Simulation summary

Q: What does LAK on r2SCAN geometries give for a Zn atom (bonded to 4 O; 2.75 Å from the defect) at interstitial H (charge +1; as a hydroxyl; nearest metals Ga at 2.5 Å, Zn at 2.7 Å, Zn at 2.7 Å, In at 2.8 Å and Zn at 2.8 Å) in amorphous InGaZnO4 (cooled at 3 K/ps) (remark: such values missed their lab check; a learned potential made the glass)?
A: The ⁶⁷Zn quadrupolar coupling constant C_Q is -18.8 MHz.